Calculated properties

[PBEsol+DMFT] Mo₄Ag (space group I4/m): calculated band-gap energy = 0.00 eV
[HISS] L12 Fe₃Ga (remark: doubtful: the cells may be in different spin or electronic states, so their differences needn't come from the stated change): total magnetic moment per atom = 1.98 μB/atom